Simulation summary

At the r2SCAN+rVV10 level, Zn and Si co-doped wurtzite AlN (16.7% and 16.7% of cation sites, respectively) ((0001) film, biaxial strain ε = +3%, one Al32Zn8Si8N48 quasirandom cell, no domain walls) (remark: not checked against measurements) shows a stress-form piezoelectric constant (e33) of 1.76 C/m², a stress-form piezoelectric constant (e31) of -0.31 C/m², a stress-form piezoelectric constant (e15) of -0.11 C/m² and a clamped-film piezoelectric coefficient e31,f of -0.88 C/m².